bare Cu(100), ordered monolayer of the sulfonic acid C4H10O3S (R-SO3H → RSO3* + ½ H2, R = butyl), 4.51 molecules per nm², 2 per cell by r2SCAN+rVV10 on rev-vdW-DF2 geometries (remark: not checked against measurements) -> reaction energy per molecule relative to the uncoated surface and gas-phase molecules (negative = favorable) -1.98 eV, bare-substrate work function 4.65 eV
amorphous SiO2 with 4.1 OH per nm², F atom (in F2Si; bonded to Si; one of 2 alike) of the adsorbed product of the step O-H* + O-SiF3* → (O)2SiF2* + HF (earlier: SiF4 binds at O-H and loses F as HF), coverage 0.69 per nm² by HSE06 ΔSCF on r2SCAN+rVV10 geometries (remark: its lab check passed, but had no case like this; one small patch, and a learned potential made the glass; the surface is metastable, as it has a lower form; the product may have lower forms) -> F 1s core ionization energy (relative to the vacuum level of the surface with no adsorbate, calibrated using one experimental peak) 693.27 eV
reaction Ru(C6H6)* → Ru(cyclo[CCHCHCHCHCH])* + H* on Ru/Si-terminated CsCl-type RuSi(110) precovered with 14.4 Si per nm², 0.97 nm² cell by harmonic transition-state theory on optB88-vdW//rev-vdW-DF2 (remark: the same calculation in rev-vdW-DF2 missed its lab check on clean surfaces' barriers; the surface itself rearranges; the barrier may be too low, as DFT didn't follow the whole path) -> log10 k_fwd (s⁻¹) at 200 °C -5.5, log10 k_fwd (s⁻¹) at 300 °C -2.2, log10 k_fwd (s⁻¹) at 400 °C 0.2, log10 of the reverse reaction rate per site in s⁻¹ at unit coverages and 300 °C 0.6
indium gallium oxide (amorphous, 2 In per 1 Ga), O atom (bonded to 3 In and 1 Ga; 2.42 Å from the defect) at an O vacancy (charge +2; the missing O was bonded to 2 In and 2 Ga; nearest metals Ga at 2.3 Å, Ga at 2.3 Å, In at 2.4 Å, In at 2.4 Å and In at 3.6 Å) by r²SCAN (remark: such values missed their lab check; a learned potential made the glass) -> electric quadrupole coupling constant C_Q of the O-17 nucleus -2.91 MHz, asymmetry parameter η of the electric field gradient tensor 0.46
amorphous oxide with a metal composition of In:Ga:Zn = 3:2:1, Ga atom (bonded to 4 O; 3.41 Å from the defect) at interstitial H (charge +1; as a hydroxyl; nearest metals Ga at 2.4 Å, In at 2.6 Å, Ga at 2.7 Å, Ga at 2.7 Å and In at 3.2 Å) by r²SCAN (remark: such values missed their lab check; a learned potential made the glass; the sign means little, as η is near 1) -> NQCC C_Q for Ga-71 -23.1 MHz, asymmetry parameter η of the electric field gradient tensor 0.96
V_O in a-In-Ta-O (In:Ta = 5:1) by DD-PBE0 (remark: a learned potential made the glass; not checked against measurements; single trapped electrons weren't searched, and may be lower in hybrids; some of its traps are shallow in r2SCAN, and may ionise in a larger cell; at some sites another trap is over 1 eV lower) -> std. dev. of the charge-state transition level ε(+2/0) over sites 0.61 eV, standard deviation of the (+2/0) charge transition level over sites, after any downhill hop in each charge state 0.61 eV
4H-carborundum, complex of a S-for-C substitution and a P-for-Si substitution, 4H polytype, charge +1, on the Si site with 4 C at 1.88 to 1.89 Å and the C site with 4 Si at 1.88 to 1.90 Å, atom: P with 3 C at 1.81 Å and 3 Si at 2.47 to 2.48 Å, part of the defect by HSE06 ΔSCF on r2SCAN geometries (remark: such values missed their lab check, which had only other elements) -> P 2p XPS chemical shift vs. P on the Si site (q = +1) -1.83 eV
SiH2I2* → SiH2I* + I* on Mo3Si(110), Si-terminated, 3.0 CO nm⁻² precoverage, 1.35 nm² cell by harmonic transition-state theory on r2SCAN+rVV10//rev-vdW-DF2 (remark: the same calculation in rev-vdW-DF2 missed its lab check on clean surfaces' barriers) -> log10 γ (reaction probability per gas-phase collision with the surface, no blocking by the layer, 300 °C) 0.0